Calculated properties

| crystal | symmetry | system | theory | remark | result |
|---|---|---|---|---|---|
| a-InGaZnO (In:Ga:Zn = 1:3:2) | - | O atom (bonded to 2 Ga and 1 Zn at 1.84 to 2.00 Å), undefected host, quenched structure no. 4 | LAK on r2SCAN geometries | such values missed their lab check; a learned potential made the glass | C_Q(¹⁷O) 5.46 MHz |
| Cu at the (11-24)[1-100] symmetric tilt grain boundary in hcp Ru | - | most stable interstitial site, one solute atom per 0.65 nm² | DFT-r2SCAN | this method missed its lab check | segregation energy relative to a substitutional site in bulk Ru (negative = favorable segregation) -0.08 eV |
| indium nitride | P63mc, No. 186 | undissociated basal screw dislocation, Burgers vector 1/3⟨11-20⟩, line along ⟨11-20⟩, core structure: shuffle set, in the middle of a six-membered ring, dipole array with cores 17 Å apart | HSE06 on r2SCAN geometries | this method missed its lab check; the cell has little or no gap, so it may not be converged | HOMO position above bulk Ev, bulk bandgap 0.68 eV 0.11 eV; energy of the lowest empty state with respect to the top of the bulk valence band, at a bulk energy gap of 0.68 eV 0.56 eV |
| CO/(2×1)-O/Mo(110) with half a monolayer of threefold-site O | - | 0.89 intact molecules per nm² | rev-vdW-DF2 | - | shortest bond from adsorbate C to surface Mo 2.02 angstrom |
| tetragonal (P42/nmc) Hf0.5Zr0.5O2 with Er on 18.8% of the cation sites and compensating vacancies on 4.69% of the O sites | - | stress-free, one quasi-random Hf13Zr13Er6O61 cell | r2SCAN+rVV10 | the tetragonal cell is distorted, and is tetragonal only on average; nearer to cubic than to tetragonal | ECN of O 3.5; average bond length of O 2.169 angstrom |
| Al | Fm-3m | cleavage through a sheet of Mn on Al sites in the (111) plane, 3.63 Mn per nm² or 1 per 4 primitive cells of the plane, neutral cell, cut between atomic planes 2.30 Å apart | RPBE on rescaled r2SCAN geometries | the same calculation in r2SCAN missed its lab check | change in relaxed ideal work of fracture per Mn atom (energy at the new surface minus that in the bulk, negative if embrittling) 0.22 eV; relative change in relaxed W_sep vs. the pure crystal 8.0 % |
| C at the coincidence interface of Cu(111) with Ru(0001) | - | one solute atom per 0.72 nm², matched at 13:12 surface cells, rotated by 16.1°, Ru strained by -2.7% and -2.7% | DFT-r2SCAN | not checked against measurements; an idealized interface, with no sites tried inside the Ru | minimum segregation energy over all sites, relative to an interstitial site in bulk Cu (negative if bound) -2.00 eV |
| 4H-silicon carbide | P63mc, No. 186 | V_C–P_Si complex, 4H polytype, charge +2, spin 1/2, on the quasi-cubic site of C and the quasi-cubic site of Si, about C3v symmetry, nucleus: C with 1 P at 1.81 Å and 3 Si at 1.91 to 1.93 Å, 1.81 Å from the atom with the most spin, mean of 3 alike | r2SCAN on HSE06 geometries | in a test radical the isotropic part was over 25% off the all-electron value | A_iso(¹³C) 25.2 MHz; dipolar part of the ¹³C hyperfine interaction, (A∥ − A_iso)/2 5.31 MHz |
| electron-induced dipolar dissociation of gaseous SOF into O⁻ and SF⁺ | - | - | B2GP-PLYP-D3(BJ)//ωB97X-D3(BJ) | not checked against measurements | thermochemical threshold Eth(0 K) 13.97 eV |
| TaP | I41md | free-standing 0.5 nm thick (100) film, 3 atomic layers, 300 K, current along [010], by projection on atomic spheres | DFT-r2SCAN | magnetic here, unlike the bulk, perhaps spuriously | G_layer/G_total (ballistic, layer 1 from the top, Ta/P) 35.1 %; G_layer/G_total (ballistic, layer 2 from the top, Ta/P) 29.8 % |
| normal As–As bond in the vicinity of the GaAs(001)/Al2O3 interface (GaAs with As termination) | - | 1.0 Å into the GaAs from interface 1, the upper As-terminated (001) face of GaAs against Al2O3, total charge 0, reaction: As-As + H2 → As-H + H-As | DFT-r2SCAN | one path at one site in one model; not checked against measurements | forward activation energy 1.39 eV; activation energy of the reverse reaction 0.94 eV; reaction energy ΔEr (EFS − EIS) 0.45 eV |
| gaseous RuOF2 | - | name: difluorooxoruthenium | PBE0-D3(BJ)//ωB97X-D3(BJ) | - | electronic energy of the triplet state with respect to the singlet state 0.01 eV |